First-principles data

Crystal	Space group	System	Method	Remark	Result
Mo3Si4	I4/mmm	gap: HSE06, wavelength: 193, period: 100, width: 30, height: 150	an index that was given by hand	with an index that was given by hand	extinction ratio of the wire grid at 193 nm 20.9 dB; wire-grid transmittance T at λ = 193 nm 32 %; film RI at 193 nm 1.70; film k at 193 nm 2.36
Ag2GaBSe4	I-4	gap: HSE06, wavelength: 193, period: 100, width: 30, height: 150	an index that was given by hand	with an index that was given by hand	extinction ratio of the wire grid at 193 nm 28.3 dB; wire-grid transmittance T at λ = 193 nm 27 %; film RI at 193 nm 2.14; film k at 193 nm 1.75
AgRhTe4 (silver rhodium telluride)	P2/m	-	Meep, on r2SCAN	-	extinction ratio of the wire grid at 193 nm 19.6 dB; wire-grid transmittance T at λ = 193 nm 27 %
MgCuAs (magnesium copper arsenide)	P4/nmm	gap: own, wavelength: 193, period: 100, width: 30, height: 150	Meep, on r2SCAN	-	extinction ratio of the wire grid at 193 nm 18.5 dB; wire-grid transmittance T at λ = 193 nm 34 %
olivine-type Mg2SiS4	Pnma	-	Meep, on r2SCAN with the gap of HSE06	-	extinction ratio of the wire grid at 193 nm 34.0 dB; wire-grid transmittance T at λ = 193 nm 13 %
Gd3Sb5O12	I-43m	-	Meep, on r2SCAN with the gap of HSE06	-	extinction ratio of the wire grid at 193 nm 32.9 dB; wire-grid transmittance T at λ = 193 nm 29 %
hexagonal close-packed titanium	-	-	Meep, on r2SCAN	-	extinction ratio of the wire grid at 193 nm 8.1 dB; wire-grid transmittance T at λ = 193 nm 21 %
Y6OsO12 (yttrium osmium oxide)	R-3	-	Meep, on r2SCAN with the gap of HSE06	-	extinction ratio of the wire grid at 193 nm 3.7 dB; wire-grid transmittance T at λ = 193 nm 78 %
Sc-Bi compound Sc2Bi	P4/nmm	-	Meep, on r2SCAN	-	extinction ratio of the wire grid at 193 nm 19.1 dB; wire-grid transmittance T at λ = 193 nm 32 %
FeTi2O5	Cmcm	gap: HSE06, wavelength: 193, period: 100, width: 30, height: 100	Meep, on r2SCAN+U with the gap of HSE06	-	extinction ratio of the wire grid at 193 nm 24.7 dB; wire-grid transmittance T at λ = 193 nm 43 %
Ca3Sc2Ge3O12	Ia-3d	-	Meep, on r2SCAN with the gap of HSE06	-	extinction ratio of the wire grid at 193 nm 2.8 dB; wire-grid transmittance T at λ = 193 nm 82 %
yttrium molybdate (Y2Mo3O12)	Pba2	-	Meep, on r2SCAN with the gap of HSE06	-	extinction ratio of the wire grid at 193 nm 37.5 dB; wire-grid transmittance T at λ = 193 nm 24 %
LaIrIn2	Cmcm	-	Meep, on r2SCAN	-	extinction ratio of the wire grid at 193 nm 16.8 dB; wire-grid transmittance T at λ = 193 nm 28 %
HfTa2C3 (hafnium tantalum carbide)	Immm	-	Meep, on r2SCAN	-	extinction ratio of the wire grid at 193 nm 25.3 dB; wire-grid transmittance T at λ = 193 nm 30 %
Sr5Bi2O2	P4/mmm	-	Meep, on r2SCAN with the gap of HSE06	-	extinction ratio of the wire grid at 193 nm 12.4 dB; wire-grid transmittance T at λ = 193 nm 24 %
Sr-Gd-Bi compound SrGdBi	P4/nmm	-	Meep, on r2SCAN	-	extinction ratio of the wire grid at 193 nm 14.7 dB; wire-grid transmittance T at λ = 193 nm 26 %
Er4Pb2C	I4/mmm	-	Meep, on r2SCAN	-	extinction ratio of the wire grid at 193 nm 13.4 dB; wire-grid transmittance T at λ = 193 nm 29 %
TlFeO3 (thallium iron oxide)	Pnma	-	Meep, on r2SCAN+U with the gap of HSE06	-	extinction ratio of the wire grid at 193 nm 19.8 dB; wire-grid transmittance T at λ = 193 nm 27 %
Cr2Ta2O11 (chromium tantalum oxide)	P2_1/m	-	Meep, on r2SCAN+U with the gap of HSE06	-	extinction ratio of the wire grid at 193 nm 29.1 dB; wire-grid transmittance T at λ = 193 nm 29 %
Y-Sn compound Y5Sn3	P6_3/mcm	-	Meep, on r2SCAN	-	extinction ratio of the wire grid at 193 nm 16.4 dB; wire-grid transmittance T at λ = 193 nm 31 %
Sr2V3O9 (strontium vanadium oxide)	Cc	-	Meep, on r2SCAN+U with the gap of HSE06	-	extinction ratio of the wire grid at 193 nm 41.7 dB; wire-grid transmittance T at λ = 193 nm 27 %
Sb4Te3	R-3m	-	Meep, on r2SCAN+rVV10	-	extinction ratio of the wire grid at 193 nm 10.8 dB; wire-grid transmittance T at λ = 193 nm 23 %
Bi4Te2S	R-3m	gap: HSE06, wavelength: 193, period: 100, width: 30, height: 150	Meep, on r2SCAN	-	extinction ratio of the wire grid at 193 nm 5.0 dB; wire-grid transmittance T at λ = 193 nm 18 %
Mg-Pd-Bi compound Mg3Pd4Bi	R-3m	-	Meep, on r2SCAN	-	extinction ratio of the wire grid at 193 nm 12.8 dB; wire-grid transmittance T at λ = 193 nm 24 %
Sr2AlGe3 (strontium aluminum germanide)	Pnma	-	Meep, on r2SCAN	-	extinction ratio of the wire grid at 193 nm 11.4 dB; wire-grid transmittance T at λ = 193 nm 26 %
NiWO4	P2/c	gap: G0W0, wavelength: 193, period: 100, width: 30, height: 150	Meep, on r2SCAN+U with the gap of VASP's G0W0 from r2SCAN	-	extinction ratio of the wire grid at 193 nm 26.6 dB; wire-grid transmittance T at λ = 193 nm 28 %
orthorhombic gadolinium chromite	-	gap: own, wavelength: 193, period: 100, width: 30, height: 150	Meep, on r2SCAN	-	extinction ratio of the wire grid at 193 nm 35.4 dB; wire-grid transmittance T at λ = 193 nm 29 %
Sc3N2S	P-3m1	-	Meep, on r2SCAN+rVV10	-	extinction ratio of the wire grid at 193 nm 31.8 dB; wire-grid transmittance T at λ = 193 nm 26 %
Cs-Zn-Bi compound CsZnBi	P4/nmm	-	Meep, on r2SCAN+rVV10	-	extinction ratio of the wire grid at 193 nm 5.0 dB; wire-grid transmittance T at λ = 193 nm 21 %
luzonite-type In3GaAs4	P-43m	gap: own, wavelength: 193, period: 100, width: 30, height: 150	Meep, on r2SCAN with the gap of VASP's r2SCAN+rVV10	-	extinction ratio of the wire grid at 193 nm 16.5 dB; wire-grid transmittance T at λ = 193 nm 33 %
SrCaSi (strontium calcium silicide)	Pnma	-	Meep, on r2SCAN with the gap of HSE06	-	extinction ratio of the wire grid at 193 nm 10.3 dB; wire-grid transmittance T at λ = 193 nm 23 %
Na5Gd4Si4O16F	I-4	-	Meep, on r2SCAN with the gap of HSE06	-	extinction ratio of the wire grid at 193 nm 0.4 dB; wire-grid transmittance T at λ = 193 nm 93 %